Computed values

compound & symmetry & case & theory & remark & result \\
\hline
B5As2Sb3 & Imm2, No. 44 & - & LDA & - & atomic volume 16 Å³ per atom \\
YScAuAg & F-43m & - & PET-OMat-S (machine-learned potential) & - & atomic volume 22 Å³ per atom \\
Ti2VAlC2 & P3m1, No. 156 & - & MACE-MPA-0 (machine-learned potential) & without LO-TO splitting & highest Γ-point phonon frequency 658 1/cm \\
Ni8Sn & I4/mmm, No. 139 & - & r2SCAN+SOC & - & density of states within about 0.2 eV of the Fermi energy 1.111 states/eV per atom; maximum local spin moment 0.594 Bohr magnetons; magnitude of the largest atomic orbital magnetic moment 0.038 Bohr magnetons \\
Gd3RbK2S6 & C2/m, No. 12 & - & GGA-PBEsol & - & B0 45 GPa \\
Hf2V3Co & R-3m, No. 166 & - & SevenNet-0 (machine-learned potential) & - & lowest q = 0 optical phonon frequency ν_opt (minus sign if imaginary) 50.80 1/cm \\
In7P2As2Sb3 & R3m, No. 160 & -2.4% uniaxial strain parallel to [0001] & HSE & - & atomic volume 30 Å³ per atom \\
Co3RhAs4 & Pm, No. 6 & - & r²SCAN & - & mean interatomic distance between rhodium and its 10 nearest neighbouring atoms 2.633 angstrom; mean interatomic distance between cobalt and its 10 nearest neighbouring atoms 2.580 angstrom \\
CsIrSe2 & R-3m & - & GGA-PBEsol & - & elastic constant C13 37.34 GPa; elastic constant C33 77.96 GPa; elastic constant C44 33.37 GPa; Poisson's ratio (Voigt–Reuss–Hill average) 0.263; longitudinal acoustic velocity (polycrystalline average) 3.696 km s⁻¹; transverse sound velocity vt of the polycrystalline aggregate 2.095 km s⁻¹ \\
Y3Rh2Ag & P4/mmm & +1.5% biaxial strain in the (001) plane & GGA-PBEsol & - & lowest q = 0 optical phonon frequency ν_opt (minus sign if imaginary) 55.55 1/cm \\
Ba2SnS4 & Ama2, No. 40 & - & GGA-PBEsol & - & average electron effective mass 0.47 m_e \\
VAlO3 & R-3, No. 148 & - & CHGNet 0.3.0 (machine-learned potential) & without LO-TO splitting & highest Γ-point phonon frequency 602 1/cm \\